Within r²SCAN+D3, ZrNI [P4/nmm] is found to have a net moment of 0.00 μB/atom.
Within DFT (r2SCAN), EuZnPF [P4/nmm] is found to have a net moment of 0.00 μB/atom.
Within DFT (r2SCAN), KAgZn2F6 [P4/mmm] is found to have a net moment of 0.00 μB/atom.
CaBeB [P63/mmc] was studied in DFT (r2SCAN), where its net moment equals 0.00 μB/atom.
Within vdW-DF-cx, Nb2Br7F3 [C2] is found to have a net moment of 0.00 μB/atom.
Within r²SCAN+D4, pavonite (AgBi3S5) is found to have a net moment of 0.00 μB/atom.
LaRhZn2 [Pnma] was studied in DFT (r2SCAN), where its net moment equals 0.00 μB/atom.
Within DFT (r2SCAN), BaCd(CO3)2 [R-3c] is found to have a net moment of 0.00 μB/atom.
Within r²SCAN+U, Ba2CoSbO6 [P63mc] is found to have a net moment of 0.00 μB/atom.
BaMn4GeSe3 [Amm2] was studied in DFT (r2SCAN), where its net moment equals 2.22 μB/atom.
Ti3Co5B2 [P4/mbm] was studied in DFT (r2SCAN), where its net moment equals 0.00 μB/atom.
V2Re3B3 [I4cm] was studied in DFT (r2SCAN), where its net moment equals 0.00 μB/atom.
Within DFT (r2SCAN), LaCuSiH [P4/nmm] is found to have a net moment of 0.00 μB/atom.
Within rev-vdW-DF2, NaSbS2 [Cc] is found to have a net moment of 0.00 μB/atom.
Be2HBO3F2 [P2] was studied in hybrid DFT (HSE06), where its net moment equals 0.00 μB/atom.
AcPaO4 [R-3m] was studied in DFT (r2SCAN), where its net moment equals 0.00 μB/atom.